DFT results

With r²SCAN + SOC + Boltzmann transport with a constant mean free path, we obtain for half-Heusler MgAuSn (DFT-r2SCAN optimised crystal structure) (remark: not checked against measurements) a Δρ_⊥/ρ_0 (orbital, averaged over three axes, Bλ = 100 T·nm) of 0.63 %, a Δρ_⊥/ρ_0 (orbital, averaged over three axes, Bλ = 1000 T·nm) of 22 %, a longitudinal Lorentz-force magnetoresistance Δρ/ρ_0 (three-axis mean, B × mean free path = 100 T nm) of 0.67 % and a longitudinal Lorentz-force magnetoresistance Δρ/ρ_0 (three-axis mean, B × mean free path = 1000 T nm) of 17 %.
With HSE06 + Boltzmann transport with a constant mean free path, we obtain for CaCu2Ge2 (I4/mmm) (DFT-r2SCAN optimised crystal structure) (remark: not checked against measurements) a Δρ_⊥/ρ_0 (orbital, averaged over three axes, Bλ = 100 T·nm) of 0.59 %, a Δρ_⊥/ρ_0 (orbital, averaged over three axes, Bλ = 1000 T·nm) of 21 %, a longitudinal Lorentz-force magnetoresistance Δρ/ρ_0 (three-axis mean, B × mean free path = 100 T nm) of 0.20 % and a longitudinal Lorentz-force magnetoresistance Δρ/ρ_0 (three-axis mean, B × mean free path = 1000 T nm) of 8.3 %.